DFT results

BaPdNiZn(11-20) surface (R3m) (6.5-Å-thick slab) was studied in HSE06, where its work function equals 2.99 eV.

YNiIn2(001) surface (Cmcm) (14.5-Å-thick slab) was studied in HSE06, where its work function equals 4.07 eV.

Fe2Co5Ni2Si(110) surface (P4/mmm) (6.9-Å-thick slab) was studied in BEEF-vdW, where its work function equals 4.83 eV.

Within r2SCAN, the (110) surface of CrIr2Zn (P4/mmm) (5.8 Å film) (remark: doubtful) is found to have a work function of 5.02 eV.

Zr2Ti2C3N(11-20) surface (R-3m) (7.9-Å-thick slab) was studied in PBEsol, where its work function equals 3.57 eV.

Within r2SCAN+SOC, the (100) surface of Sc2PdCu2 (I4/mmm) (9.9 Å film) is found to have a work function of 3.71 eV.

Sr2AuAl(11-20) surface (R3m) (9.0-Å-thick slab) was studied in PBEsol, where its work function equals 3.02 eV.

Within optPBE-vdW, SrPd2Al(11-20) surface (R-3m) (8.7-Å-thick slab) is found to have a work function of 3.80 eV.